Simulation summary

Crystal & System & Method & Remark & Result \\
\hline
amorphous gallium zinc oxide with an atomic Ga:Zn ratio of 5:1 & Ga atom (with a share of the trapped electrons; neighbours O at 1.87, 1.89 and 1.94 Å; nearest metal Ga at 2.40 Å; 1.61 Å from the defect) at an O vacancy (charge 0; the missing O was bonded to 2 Ga and 1 Zn; nearest metals Ga at 1.6 Å, Ga at 1.7 Å, Zn at 2.6 Å, Ga at 3.0 Å and Ga at 3.3 Å) & LAK on r2SCAN geometries & such values missed their lab check; a learned potential made the glass & quadrupole coupling C_Q of ⁷¹Ga -20.7 MHz; field-gradient asymmetry η 0.70 \\
amorphous Ga₂O₃ & Ga atom (bonded to 4 O; 3.84 Å from the defect) at an O vacancy with one H 2.5 Å away (charge -1; as H on metal; the missing O was bonded to 3 Ga; the metals nearest to the vacant site are Ga at 1.1 Å, Ga at 1.6 Å, Ga at 2.5 Å, Ga at 3.1 Å and Ga at 3.4 Å) & HSE06 on r2SCAN geometries & such values missed their lab check; a learned potential made the glass; metals trap two of the electrons & quadrupole coupling C_Q of ⁷¹Ga -12.2 MHz \\
amorphous gallium zinc oxide with an atomic Ga:Zn ratio of 2:1 & Ga atom (bonded to 4 O; 3.29 Å from the defect) at an O vacancy with one H 2.6 Å away (charge -1; as H on metal; the missing O was bonded to 3 Ga; the metals nearest to the vacant site are Ga at 1.4 Å, Ga at 1.6 Å, Ga at 2.2 Å, Ga at 3.4 Å and Zn at 3.4 Å) & HSE06 on r2SCAN geometries & such values missed their lab check; a learned potential made the glass; metals trap two of the electrons & quadrupole coupling C_Q of ⁷¹Ga -12.7 MHz \\
amorphous gallium zinc oxide with an atomic Ga:Zn ratio of 1:2 & Ga atom (bonded to 4 O; 3.63 Å from the defect) at an O vacancy (charge 0; the missing O was bonded to 1 Ga and 3 Zn; nearest metals Ga at 1.4 Å, Zn at 2.0 Å, Zn at 2.4 Å, Zn at 2.5 Å and Ga at 3.4 Å) & LAK on r2SCAN geometries & such values missed their lab check; a learned potential made the glass; includes a lasting rearrangement of the glass & quadrupole coupling C_Q of ⁷¹Ga 14.4 MHz \\
amorphous indium gallium oxide with an atomic In:Ga ratio of 1:5 & Ga atom (bonded to 4 O; 3.97 Å from the defect) at an O vacancy (charge +2; the missing O was bonded to 1 In and 2 Ga; nearest metals Ga at 2.5 Å, In at 2.7 Å, In at 3.4 Å, Ga at 3.6 Å and Ga at 3.7 Å) & r²SCAN & such values missed their lab check; a learned potential made the glass; includes a lasting rearrangement of the glass & quadrupole coupling C_Q of ⁷¹Ga 8.4 MHz; field-gradient asymmetry η 0.41 \\
non-crystalline In–Ga–Zn oxide with [In]:[Ga]:[Zn] = 1:4:1 & Ga atom (bonded to 4 O; 3.79 Å from the defect) at an O vacancy (charge 0; the missing O was bonded to 1 Ga and 2 Zn; nearest metals Zn at 1.5 Å, Ga at 1.7 Å, Zn at 1.9 Å, Ga at 3.2 Å and In at 3.6 Å) & HSE06 on r2SCAN geometries & such values missed their lab check; a learned potential made the glass; includes a lasting rearrangement of the glass & quadrupole coupling C_Q of ⁷¹Ga 10.4 MHz \\
non-crystalline In–Ga–Zn oxide with [In]:[Ga]:[Zn] = 1:1:4 & Ga atom (bonded to 4 O; 3.01 Å from the defect) at interstitial H (charge -1; as H on metal; nearest metals Zn at 1.6 Å, Zn at 1.7 Å, Ga at 3.0 Å, Ga at 3.1 Å and Zn at 3.6 Å) & r²SCAN & such values missed their lab check; a learned potential made the glass; usually not the lowest form at this charge & quadrupole coupling C_Q of ⁷¹Ga -14.9 MHz; field-gradient asymmetry η 0.75 \\
amorphous indium gallium oxide with an atomic In:Ga ratio of 1:1 & Ga atom (bonded to 6 O; 4.00 Å from the defect) at an O vacancy (charge +2; the missing O was bonded to 1 In and 2 Ga; nearest metals In at 2.2 Å, Ga at 2.4 Å, Ga at 2.8 Å, In at 2.9 Å and In at 3.4 Å) & r²SCAN & such values missed their lab check; a learned potential made the glass; includes a lasting rearrangement of the glass & quadrupole coupling C_Q of ⁷¹Ga 17.3 MHz; field-gradient asymmetry η 0.63 \\
amorphous Ga-Zn oxide (Ga:Zn = 1:1) & Ga atom (bonded to 4 O at 1.84 to 1.87 Å) (the lower in coupling of 2 such), defect-free, quenched sample 6 & LAK on r2SCAN geometries & such values missed their lab check; a learned potential made the glass & quadrupole coupling C_Q of ⁷¹Ga -11.5 MHz \\
amorphous indium gallium oxide with an atomic In:Ga ratio of 1:2 & Ga atom (bonded to 4 O at 1.83 to 1.90 Å), defect-free, quenched sample 7 & LAK on r2SCAN geometries & such values missed their lab check; a learned potential made the glass & quadrupole coupling C_Q of ⁷¹Ga -23.5 MHz \\
non-crystalline In–Ga–Zn oxide with [In]:[Ga]:[Zn] = 1:2:1 & Ga atom (bonded to 5 O at 1.92 to 2.04 Å), defect-free, quenched sample 8 & LAK on r2SCAN geometries & such values missed their lab check; a learned potential made the glass & quadrupole coupling C_Q of ⁷¹Ga 20.4 MHz \\
non-crystalline In–Ga–Zn oxide with [In]:[Ga]:[Zn] = 10:1:1 & Ga atom (with a share of the trapped electrons; neighbours O at 1.85, 1.87 and 1.96 Å; nearest metal In at 2.70 Å; 1.87 Å from the defect) at an O vacancy holding one H (charge -1; as H on metal; the missing O was bonded to 3 In and 1 Ga; nearest metals In at 1.8 Å, Ga at 1.9 Å, In at 2.4 Å, In at 2.8 Å and In at 3.4 Å) & HSE06 on r2SCAN geometries & such values missed their lab check; a learned potential made the glass; it may ionize in a larger cell; metals trap two of the electrons, and in HSE06 such forms are almost never as stable as charge +1; the sign means little, as η is near 1 & quadrupole coupling C_Q of ⁷¹Ga 17.3 MHz; field-gradient asymmetry η 0.84 \\